Simulation summary

compound & space group & functional & result \\
\hline
monoclinic Sn$_3$Se$_2$S$_4$ & Cm, #8 & MACE-MPA-0+D3(BJ) (machine-learned potential) & G$_{VRH}$ 22.64 GPa; modulus of elasticity (Hill average) 56.39 GPa; frequency of the highest optical mode at Γ in the computed cell 323.5 cm⁻¹; mixing enthalpy with respect to R-3m SnS$_2$ and R-3m SnSe$_2$ 7.055 meV per atom; ν$_{VRH}$ 0.245 \\
tetragonal Mo-Fe-Pt-Ni compound MoFePtNi & I-4m2, #119 & MACE-MPA-0 (machine-learned potential) & G$_{VRH}$ 104.0 GPa; modulus of elasticity (Hill average) 272.2 GPa; C11 301.7 GPa; C12 199.8 GPa; C13 183.0 GPa; C33 422.6 GPa \\
V2Pt3 & I4/mmm & MACE-MPA-0 (machine-learned potential) & G$_{VRH}$ 88.92 GPa; modulus of elasticity (Hill average) 236.8 GPa; C11 396.6 GPa; C12 132.6 GPa; C13 168.5 GPa; C33 380.1 GPa \\
Sr2IrCdIn & Cm & MACE-MPA-0 (machine-learned potential) & G$_{VRH}$ 15.95 GPa; modulus of elasticity (Hill average) 41.72 GPa; frequency of the highest optical mode at Γ in the computed cell 144.2 cm⁻¹; mixing enthalpy with respect to C2/m Sr$_2$IrCd$_2$ and C2/m Sr$_2$IrIn$_2$ 0.537 meV per atom; ν$_{VRH}$ 0.308; isotropic aggregate V$_P$ 2.921 km s⁻¹ \\
tetragonal Ta-Ga-Al compound TaGa$_2$Al & I4/mmm, #139 & PET-OMAD-S (machine-learned potential) & G$_{VRH}$ 65.63 GPa; modulus of elasticity (Hill average) 168.9 GPa; C11 194.8 GPa; C12 139.2 GPa; C13 62.36 GPa; C33 268.9 GPa \\
cubic cesium potassium palladium hydride CsKPdH$_6$ & F-43m, #216 & PBEsol & G$_{VRH}$ 5.49 GPa; modulus of elasticity (Hill average) 14.66 GPa; frequency of the highest optical mode at Γ in the computed cell 1948 cm⁻¹; mixing enthalpy with respect to Fm-3m K$_2$PdH$_6$ and Fm-3m Cs$_2$PdH$_6$ 16.46 meV per atom; ν$_{VRH}$ 0.335; isotropic aggregate V$_P$ 2.707 km s⁻¹ \\
orthorhombic zinc silver fluoride Zn$_2$AgF$_5$ & Cmcm, #63 & PET-MAD-S 1.6 (machine-learned potential) & G$_{VRH}$ 20.03 GPa; modulus of elasticity (Hill average) 54.78 GPa; frequency of the highest optical mode at Γ in the computed cell 478.1 cm⁻¹; ν$_{VRH}$ 0.367; isotropic aggregate V$_P$ 4.207 km s⁻¹; transverse elastic wave velocity in the polycrystal 1.927 km s⁻¹ \\
trigonal magnesium lanthanum nickel phosphide MgLaNi$_2$P$_2$ & P-3m1, #164 & PET-OMat-S (machine-learned potential) & G$_{VRH}$ 57.23 GPa; modulus of elasticity (Hill average) 146.2 GPa; C11 227.1 GPa; C12 69.94 GPa; C13 80.52 GPa; C33 116.2 GPa \\